First-principles data

At the r2SCAN+U level, orthorhombic CrVO4 in Cmcm shows an E_f of -2.37 eV atom⁻¹.